Computed values

Crystal & Symmetry & System & Functional & Computed VBM–CBM gap [eV] \\
\hline
ZrTiMo$_{2}$C$_{4}$ & C2/m, No. 12 & - & v2-sregTM & 0.00 \\
(0001) Rh$_{2}$Au$_{3}$Zn$_{4}$ surface & P$\bar{3}$m1, No. 164 & 8.2 Å film & r²SCAN & 0.00 \\
Au2Ag3 & - & (100) film, about 10 Å thick, with Zn for the outermost Ag & HSE06 & 0.00 \\
BaSrSO & I-4m2 & - & HSE06 & 3.11 \\
(100) Zr$_{4}$TiIn$_{3}$ surface & I4/mmm, No. 139 & 10.8 Å film & HSE06 & 0.00 \\
(001) Ga$_{2}$Al$_{5}$N$_{7}$ surface & C2/m, No. 12 & 12.8 Å film & HSE12s & 2.99 \\
La2Ni3Si2 & C2/m & - & HSE06 & 0.00 \\
La2PdAs & Cmcm & - & rMS-RPBEl & 0.00 \\
La3InGe & Fmmm & - & HISS & 0.00 \\
V$_{2}$Ti$_{2}$O$_{7}$ & C2/m, No. 12 & - & HSE06 & 2.66 \\
(11$\bar{2}$0) AlB$_{3}$As$_{4}$ surface & R3m, No. 160 & 3.5 Å film & HSE06 & 2.23 \\
Al4NiIrRu4(110) surface & P4mm & 6.2 Å film & HSE06 & 0.00 \\
Mg2MnGaN4 & Pmn21 & (010) surface, 11.4 Å film & HSE06 & 1.59 \\
MnAg$_{2}$Au$_{6}$Cu$_{2}$ & C2/m, No. 12 & - & HSE06 & 0.00 \\
ZrRh$_{2}$ & - & film with its surfaces parallel to the (100) planes, about 11 Å thick & BEEF-vdW & 0.00 \\
Al$_2$GaInN$_4$ & #12 & (010) facet, 7.5 Å thick & HISS & 1.02 \\